First-principles data

| formula | space group | method | remark | ω_max(Γ) [cm^-1] |
|---|---|---|---|---|
| CaAg2GeCl6 | R3 | DFT-r2SCAN | without LO-TO splitting | 240 |